Simulation summary

Calculations on a nitrogen dopant on an oxygen site adjacent to a nitrogen dopant on an oxygen site in tetragonal GeO2 (charge -1, spin 1/2, about C1 symmetry, nucleus: Ge with 5 O at 1.89 to 1.90 Å and 1 N at 1.92 Å, 1.92 Å from the atom with the most spin) with PBEsol on HSE06 geometries (remark: the isotropic part lacks core polarization) yield an a_iso(⁷³Ge) of 12.9 MHz and a ⁷³Ge dipolar hyperfine constant T (A∥ = a_iso + 2T) of 0.27 MHz.

Calculations on a lone S atom on free-standing 2D h-BN with a 6-atom ring vacancy, the pore rim of 6 atoms each carrying one H with rev-vdW-DF2 on r²SCAN+rVV10 geometries (remark: barely checked against measurements; a lower state that displaces an atom of the sheet isn't counted) yield an E(host) + E(free atom) − E(host + atom) at the lowest-energy site of 1.33 eV and a change in adsorption energy from the pristine sheet to the deepest site, negative if more strongly bound of -0.36 eV.

Calculations on the reactant-side complex (gas-phase oxidative addition, RuCl2(CO)2 + H2O → RuH(OH)Cl2(CO)2) (spin-zero state) with ωB97X-D3(BJ) yield a molar entropy at 298 K and 1 bar referenced to the isolated reactants of -145.0 J/(mol K) and a Hirshfeld partial charge summed over the first reactant's atoms of -0.20 e.

With r²SCAN with semicore states, we obtain for an In atom (bonded to 5 O at 2.10 to 2.34 Å) in amorphous InGaZnO_x (In/Ga/Zn molar ratio 4/1/1) (pristine, quenched model 5) (remark: such values missed their lab check, which had only other elements; a learned potential made the glass) a ¹¹⁵In nuclear quadrupole coupling constant (C_Q) of 208 MHz.

With r²SCAN, we obtain for interstitial N in PtAl2 in Fm-3m (most stable site, N next to 4 Al, host Pt displaced off the lattice sites, N taken from NH3 with release of H2) (remark: not checked against measurements; the lowest interstitial has a host atom off its site, which may take a high barrier to reach; in the undisturbed crystal it would dissolve less, bind to vacancies much more strongly and perhaps move faster) a solution energy without ZPE correction of 1.30 eV and a dissolution energy including zero-point vibrational energy of 0.87 eV.

Calculations on the reaction SiH3CH3* → SiH2CH3* + H* on Si-terminated tetragonal WSi2(112) precovered with 4.0 N(CH3)2 per nm² (1.24 nm² cell) with rev-vdW-DF2 (remark: this method missed its lab check on clean surfaces' barriers; it binds differently on the clean surface) yield an ETS(covered) − ETS(clean), both relative to the gas phase of 0.64 eV.

With r²SCAN+rVV10, we obtain for the etch step (*N)(*O)2Si(NH2) + HF(g) + NH3(g) → (*N)(*O)SiF(NH2) + *OH + NH3(g) (HF breaking the Si-O back bond, with NH3 as the proton's relay) on amorphous Si2N2O with 1.7 NH2, 3.4 OH and 3.4 NH per nm² (at the Si that starts bonded to O at 1.63, O at 1.64, N at 1.71 and N at 1.72 Å, whose 1.63 Å bond breaks, 1.18 nm² cell) (remark: this method missed its lab check on barriers; a higher saddle may lie on the way; its edge-sharing tetrahedra may be unusually reactive; one patch of a glass that a learned potential made; one site of one small amorphous model; the saddle covers only a later part of the step; the saddle covers only part of the step; the surface is metastable, as it has a lower form) an activation energy of the reverse reaction starting from the adsorbed products of 0.60 eV.

Calculations on gas-phase SiHCl3 activation by RhCl(CO) through oxidative addition to yield RhH(SiCl3)Cl(CO) with PBE0-D3(BJ)//ωB97X-D3(BJ) (remark: the same calculation in ωB97M-V missed its lab check on transition metals' reaction enthalpies) yield a ΔH_rxn at 298 K of -180.4 kJ/mol.